First-principles data

HSE06 run on Y2MnZrS6 (No. 146), spin-parallel state finished: theoretical VBM–CBM gap = 2.29 eV